Simulation summary

With MS2, we obtain for In2Ga3BAs6 (Pm) a median energy of the optical transitions of 3.902 eV.

With GW (G₀W₀@r2SCAN), we obtain for Hg2Sn4S3Te3 (#6) a median energy of the optical transitions of 2.646 eV.

Calculations on ZrHfPb2O6 (#148) with ωB97X (remark: doubtful: the step to a band edge, which was taken from another method's bands, may not hold here) yield a median energy of the optical transitions of 12.52 eV.

With SCAN, we obtain for ZrHfSi2C4 (#156) a median energy of the optical transitions of 4.173 eV.

With evGW0@PBEsol, we obtain for Ag2B2SSe3 (#1) a median energy of the optical transitions of 5.827 eV.

Calculations on Ga7AlC6 (#6) with r2SCAN0 yield a median energy of the optical transitions of 6.873 eV.

With GW (G₀W₀@HSE06), we obtain for Sr3Nb2O8 (R-3m) a median energy of the optical transitions of 10.48 eV.

Calculations on Be2Si2NAs3 (#5) with GGA-PBEsol yield a median energy of the optical transitions of 4.278 eV.

Calculations on Hg3ZnCd2S3Se3 (#8) with r²SCAN (remark: doubtful: the k-mesh, or the interpolation on it, may be too coarse) yield a median energy of the optical transitions of 4.353 eV.

With rev-vdW-DF2, we obtain for ZrTeSe4 (P2/m) a median energy of the optical transitions of 2.273 eV.

With mBJ, we obtain for TiCd2O4 (#95) a median energy of the optical transitions of 7.011 eV.

With r²SCAN, we obtain for Cd4S3Se (#8) a median energy of the optical transitions of 5.930 eV.

Calculations on ScSbO4 (#14) with M06-HF yield a median energy of the optical transitions of 18.62 eV.

With GGA-PBEsol, we obtain for TaInO4 (#12) a median energy of the optical transitions of 7.353 eV.

With HSEsol, we obtain for HfZrSi2O8 (I-4m2) a median energy of the optical transitions of 11.86 eV.

With r²SCAN, we obtain for Ag2AuVTe4 (P-42m) a median energy of the optical transitions of 2.981 eV.